DFT (PBEsol) run on Co substituting for Ni at the Σ5 (210)[001] symmetric tilt grain boundary in fluorite NiSi2, one impurity atom per 1.30 nm² (remark: not checked against measurements) finished: energy of the solute at its most stable segregation site minus that on a substitutional site in bulk NiSi2 = 0.08 eV
RPBE run on Cu_Si at the coincidence-site-lattice interface between Si-terminated NiSi2(111) and N-terminated TiN(111), Γ = 1/0.88 atoms/nm², 7:12 interface supercell, twisted by 10.9°, TiN lattice strained -2.8% and -2.8% (remark: not checked against measurements; an idealized interface, with no sites tried inside the TiN) finished: energy of the solute at its most stable segregation site minus that on a substitutional site in bulk NiSi2 = 0.41 eV